Simulation summary

monoclinic tantalum trisulphide (TaS3) (space group P21/m) was studied in r2SCAN+rVV10, where its E_exfol equals 27.5 meV/Å^2.
Within r2SCAN, hexagonal Pt2GaGe2 (space group P63/mmc) is found to have an atomic volume of 18 A^3/atom.
rhombohedral Ti5C3O2 (space group R-3m) was studied in r2SCAN, where its atomic volume equals 10 A^3/atom.
Within SCAN, orthorhombic Cu3MoAsSe3 (space group Pma2) is found to have an atomic volume of 21 A^3/atom.
Within r2SCAN, tetragonal Sr2Bi (space group P4/nmm) is found to have a formation energy of -0.9 eV atom⁻¹.
Within r2SCAN, a neutral missing N atom in cubic Hf7Nb2N9 (space group Fm-3m) (N-rich) is found to have a formation enthalpy of 0.0 eV.
Within HSE06, MoBS3 (space group P-3m1) is found to have a calculated Eg of 1.6 eV.
The (210) surface of Na2HgTe (space group Fm-3m) was studied in r2SCAN+rVV10, where its E_surf equals 0.4 J m⁻².
H in an interstitial position in tetragonal CuHgZnAlTe4 (space group I-4) was studied in the study of a defect (r2SCAN+rVV10, against HSE06's band edges), where its defect formation energy at mid-gap under the most favorable growth conditions equals 1.80 eV.
Within r2SCAN, triclinic YBi3Mg10O16 (space group P1) is found to have an atomic volume of 12 A^3/atom.
BaGa4O7 (space group P312) was studied in HSE06 with spin-orbit coupling where it matters, over all directions, where its CBM effective mass equals 0.33 m_e.
tetragonal Ta3Si(110) surface (space group P42/n) was studied in r2SCAN, where its adsorption energy E_ads of H at the r2SCAN level equals -1.02 eV, its adsorption energy E_ads of S at the r2SCAN level equals -2.66 eV and its hydrogen adsorption energy minus sulfur adsorption energy with the r2SCAN meta-GGA functional equals 1.63 eV.
InGaW6Te6 (space group Pm) was studied in r2SCAN, where its formation energy equals -0.1 eV atom⁻¹.
Within HSE06, W4NiSi8P16 (space group R3m) is found to have a calculated Eg of 1.1 eV.
The (001) surface of Ba3PbZrO7 (space group I4mm) was studied in r2SCAN, where its E_surf equals 0.6 J m⁻².
Within HSE06, monoclinic Cu6PtO8 (space group P2/m) (remark: the magnetic order is undecided) is found to have a magnetic moment of 0.1 Bohr magnetons per atom.